First-principles data

monoclinic O2Zr [P2_1/c], +1.5% biaxial strain in the (001) plane by DFT-PBE -> largest Zr–ligand distance in the first coordination shell 2.329 Å, relative change in the (001) interplanar spacing -1.323 %
monoclinic Ge3N8Zr3 [C2], +0.5% biaxial strain in the (100) plane by DFT-r2SCAN -> largest Zr–ligand distance in the first coordination shell 2.190 Å, relative change in the (100) interplanar spacing -0.727 %
α-BrNZr, -0.8% biaxial strain in the (001) plane by r2SCAN+D3(BJ) -> largest Zr–ligand distance in the first coordination shell 2.143 Å, relative change in the (001) interplanar spacing 0.687 %
orthorhombic ordered Hf0.5Zr0.25Ti0.25O2 [Cmmm] by DFT-PBEsol -> largest Zr–ligand distance in the first coordination shell 2.104 Å
monoclinic ordered Zr0.5Ti0.5O2 [P2/c], -1% biaxial strain in the (010) plane by DFT-PBEsol -> largest Zr–ligand distance in the first coordination shell 2.103 Å, relative change in the (010) interplanar spacing 1.203 %
monoclinic barium lead zirconium oxide (BaPbZr2O6) [Cm], -1.5% biaxial strain in the (100) plane by DFT-PBEsol -> largest Zr–ligand distance in the first coordination shell 2.157 Å, relative change in the (100) interplanar spacing 1.296 %
orthorhombic ZrNb3 intermetallic [Cmmm], +1.2% biaxial strain in the (001) plane by DFT-PBEsol -> largest Zr–ligand distance in the first coordination shell 3.431 Å, relative change in the (001) interplanar spacing -1.872 %
orthorhombic ordered Zr0.5Ti0.5Ge [Amm2], -2% biaxial strain in the (001) plane by DFT (LDA) -> largest Zr–ligand distance in the first coordination shell 3.274 Å, relative change in the (001) interplanar spacing 2.238 %
tetragonal ordered Hf0.25Zr0.75O2 [P-42m], +2% biaxial strain in the (001) plane, other dimensions held by DFT-PBEsol (remark: doubtful: the result may have an error that comes from the set-up or the analysis) -> largest Zr–ligand distance in the first coordination shell 2.378 Å
Sr4ZrTi3O12 [Pmmm], +1% biaxial strain in the (010) plane by DFT-r2SCAN -> largest Zr–ligand distance in the first coordination shell 2.079 Å, relative change in the (010) interplanar spacing -0.634 %
Sr2ZrTiO6 [Amm2], at 4 GPa by DFT-PBEsol -> largest Zr–ligand distance in the first coordination shell 2.070 Å, ΔV/V_0 -2.611 %
orthorhombic ordered Hf0.25Zr0.5Ti0.25O2 [C222], -0.8% uniaxial strain along [001] by DFT-PBEsol -> largest Zr–ligand distance in the first coordination shell 2.166 Å, mean transverse strain ε_trans 0.341 %
monoclinic ordered Hf0.5Zr0.5O2 [P2_1/m], +0.8% biaxial strain in the (001) plane by DFT-PBEsol -> largest Zr–ligand distance in the first coordination shell 2.080 Å, relative change in the (001) interplanar spacing -0.620 %
Hf3ZrN4 [Cmmm], +1% uniaxial strain along [001] by DFT-PBE -> largest Zr–ligand distance in the first coordination shell 2.315 Å, mean transverse strain ε_trans -0.279 %
orthorhombic hafnium zirconium titanium nitride (HfZrTiN3) [Imm2], +1.6% uniaxial strain along [100] by DFT-r2SCAN -> largest Zr–ligand distance in the first coordination shell 2.304 Å, mean transverse strain ε_trans -0.389 %
orthorhombic strontium zirconium oxide (SrZrO3) [Imma], -0.8% biaxial strain in the (001) plane by DFT-PBE -> largest Zr–ligand distance in the first coordination shell 2.101 Å, relative change in the (001) interplanar spacing 0.516 %